{"compound": "Zr2Ti", "space_group": "Cmcm", "method": "r2SCAN", "absolute value of eQV_zz/h at the titanium nucleus [MHz]": 6.15, "highest NQR transition frequency for Ti [MHz]": 1.32}
{"compound": "Ba(SeH)I", "space_group": "C2/m", "method": "r2SCAN+rVV10", "absolute value of eQV_zz/h at the hydrogen nucleus [MHz]": 0.125, "highest NQR transition frequency for H [MHz]": 0.095, "electric field gradient (EFG) V_zz at selenium nuclei [×10²¹ V/m²]": 37.3, "electric field gradient asymmetry η at the selenium nucleus": 0.10, "electric field gradient (EFG) V_zz at iodine nuclei [×10²¹ V/m²]": -3.60, "electric field gradient asymmetry η at the iodine nucleus": 0.91}
{"compound": "Ni5CuAl2", "space_group": "I4/mmm", "method": "r2SCAN", "absolute value of eQV_zz/h at the aluminum nucleus [MHz]": 1.70, "highest NQR transition frequency for Al [MHz]": 0.499}
{"compound": "La2ScTiO6", "space_group": "P21/c", "method": "r2SCAN+U", "absolute value of eQV_zz/h at the scandium nucleus [MHz]": 4.53, "highest NQR transition frequency for Sc [MHz]": 0.895, "electric field gradient (EFG) V_zz at titanium nuclei [×10²¹ V/m²]": -7.02, "electric field gradient asymmetry η at the titanium nucleus": 0.78, "absolute value of eQV_zz/h at the titanium nucleus [MHz]": 41.9, "highest NQR transition frequency for Ti [MHz]": 8.39}
{"compound": "SrCrCuAs2", "space_group": "I-4m2", "method": "r2SCAN", "absolute value of eQV_zz/h at the chromium nucleus [MHz]": 7.15, "highest NQR transition frequency for Cr [MHz]": 3.57, "electric field gradient (EFG) V_zz at copper nuclei [×10²¹ V/m²]": 2.06, "electric field gradient asymmetry η at the copper nucleus": 0.00, "absolute value of eQV_zz/h at the copper nucleus [MHz]": 11.0, "highest NQR transition frequency for Cu [MHz]": 5.49}
{"compound": "Ba2Cu2FeF12", "space_group": "P-1", "method": "r2SCAN+U", "absolute value of eQV_zz/h at the copper nucleus [MHz]": 57.5, "highest NQR transition frequency for Cu [MHz]": 28.9, "electric field gradient (EFG) V_zz at iron nuclei [×10²¹ V/m²]": -5.12, "electric field gradient asymmetry η at the iron nucleus": 0.18}
{"compound": "K2LiMn(CO3)(PO4)", "space_group": "P21/m", "method": "r2SCAN+U", "absolute value of eQV_zz/h at the lithium nucleus [MHz]": 0.461, "highest NQR transition frequency for Li [MHz]": 0.237, "electric field gradient (EFG) V_zz at manganese nuclei [×10²¹ V/m²]": -0.95, "electric field gradient asymmetry η at the manganese nucleus": 0.35, "absolute value of eQV_zz/h at the manganese nucleus [MHz]": 7.59, "highest NQR transition frequency for Mn [MHz]": 2.22}
{"compound": "HfPtGa", "space_group": "P-62c", "method": "r2SCAN", "absolute value of eQV_zz/h at the gallium nucleus [MHz]": 14.7, "highest NQR transition frequency for Ga [MHz]": 8.06}